Computed values

| Formula | System | Method | Remark | Quadrupole coupling C_Q of ¹⁷O [MHz] | Field-gradient asymmetry η |
|---|---|---|---|---|---|
| non-crystalline In–Ga–Zn oxide with [In]:[Ga]:[Zn] = 1:2:1 | O atom (bonded to 1 In, 2 Ga and 1 Zn; 3.82 Å from the defect) at an O vacancy holding one H (charge +1; as H on metal; the missing O was bonded to 1 In, 1 Ga and 1 Zn; nearest metals Ga at 1.7 Å, Zn at 1.9 Å, In at 2.9 Å, Zn at 3.5 Å and Ga at 3.5 Å) | r2SCAN | such values missed their lab check; a learned potential made the glass; includes a lasting rearrangement of the glass | 4.45 | 0.51 |